Calculations on ScPd₃Ga₃ in R3̄ with r2SCAN meta-GGA yield a reflectance (450 nm) of 56 %, a reflectance (550 nm) of 58 %, a reflectance (633 nm) of 60 % and a reflectance (650 nm) of 60 %.

With r2SCAN meta-GGA, we obtain for Sc₂AgAu in Fm3̄m a reflectance (450 nm) of 33 %, a reflectance (550 nm) of 27 %, a reflectance (633 nm) of 44 % and a reflectance (650 nm) of 48 %.

With r2SCAN meta-GGA, we obtain for YTiNi in P4/nmm a reflectance (450 nm) of 46 %, a reflectance (550 nm) of 48 %, a reflectance (633 nm) of 48 % and a reflectance (650 nm) of 48 %.

With r2SCAN meta-GGA, we obtain for YIr₃Si₂ in P6/mmm a reflectance (450 nm) of 55 %, a reflectance (550 nm) of 63 %, a reflectance (633 nm) of 63 % and a reflectance (650 nm) of 62 %.